Computed values

MACE-MPA-0 (machine-learned potential) gives a Co-for-Fe substitution in YFeIrSi2 (space group I-4m2) (substituted fraction x = 1/5) a ΔE_sub of -0.3 eV.